r²SCAN+rVV10 run on a-SiO2 surface at a coverage of 4.1 OH/nm², band of the rock of CH2 bonded to C and Si (mixed with the rock of CH2 bonded to two C; the lower in wavenumber of 2 such; one mode per cell) at the reacting site after the step O-H* + Si(nPr)(OMe)3 → O-Si(nPr)(OMe)2* + MeOH, computational cell 1.5 nm² in area (remark: one small patch, and a learned potential made the glass; the product may have lower forms; less sure, as it couples to atoms that were held) finished: fraction of the band's vibrational character from the assigned motion = 51 %
r²SCAN+rVV10 run on Si(100)-(2×1), with one Br on each dimer atom, band of the Si-Br stretch of Br bonded to Si (mixed with the motion of the slab's own bonds; 8 modes per cell), 1.2 nm² cell (remark: less sure, as it couples to atoms that were held) finished: fraction of the band's vibrational character from the assigned motion = 68 %